First-principles data

β-Si₃N₄(0001) surface with 6.0 NH₂/nm² and 6.0 NH/nm², reaction N-SiH2(NEt2)* + NH3 → N-SiH2(NH2)* + HNEt2 (co-reactant's ligand exchange; following N-H* + SiH2(NEt2)2 → N-SiH2(NEt2)* + HNEt2; the grafted Si is bonded to one NH of the surface), lateral cell area of 1.50 nm²; r2SCAN+rVV10; difference in zero-point energy between the transition state and the adsorbed state: -0.10 eV; ZPE correction to the apparent activation barrier, measured from the separated reactants: -0.01 eV; zero-point vibrational energy (ZPVE) correction to the adsorption energy of the reactant before it reacts: 0.09 eV; ZPE(separated products) − ZPE(separated reactants): 0.06 eV
zincblende boron monophosphide (No. 216), F_P, charge state +1, 1 unpaired electron, off-center F, free-carrier scattering neglected, defect concentration 1×10²⁰ cm⁻³; PBEsol (partly with r2SCAN force constants) + T-matrix and Boltzmann transport (remark: the same calculation in r2SCAN missed its lab check on dopants that give free carriers; leaves out scattering by the defect's spin or reorientation; from a small supercell, whose images affect the defect strongly); mean inverse phonon lifetime at 1.5 THz from defect-induced force-constant changes alone: 0.44 ns⁻¹; mean inverse phonon lifetime at 2 THz from defect-induced force-constant changes alone: 1.7 ns⁻¹; mean inverse phonon lifetime at 3 THz from defect-induced force-constant changes alone: 54 ns⁻¹; mean inverse phonon lifetime at 4 THz from defect-induced force-constant changes alone: 88 ns⁻¹; mean inverse phonon lifetime at 6 THz from defect-induced force-constant changes alone: 150 ns⁻¹; mean inverse phonon lifetime at 8 THz from defect-induced force-constant changes alone: 150 ns⁻¹
Ru(0001), with a quarter layer of O in hcp hollows (2×2), N atom (bonded to 3 Ru of the surface) of adsorbed atomic N, coverage 0.99 per nm²; PBEsol ΔSCF on r2SCAN+rVV10 geometries (remark: not checked against measurements); shift in N 1s core ionisation energy (binding energy plus adsorbate-free surface work function) relative to nitrogen attached to 3 H in NH₃ gas: -3.03 eV
Si(100)-(2×1), with one H on each dimer atom, band of the rock of CH3 bonded to N (mixed with the rock of CH3 bonded to C; the higher in wavenumber of 2 such; one mode per cell) at the reacting site after the step Si-H* + Hf(NEtMe)4 → Si-NEtMe* + HfH(NEtMe)3, 1.2 nm² cell; rev-vdW-DF2 (remark: not checked against measurements; the product may have lower forms); surface-normal component of the infrared intensity per cell: 2.9 km/mol